CuCdSi3As5 [Pca21]
functional: r2SCAN+rVV10
energy of formation: -0.1 eV/atom

IrNiSbO6 [P42nm]
functional: r2SCAN+U
net moment: 0.0 μB/atom

tungsten germanide W6Ge [Pmmm]
functional: r2SCAN
volume: 16 Å³/atom

cobalt beryllium hydride Co2Be2H [P4/mmm]
functional: r2SCAN
energy of formation: 0.0 eV/atom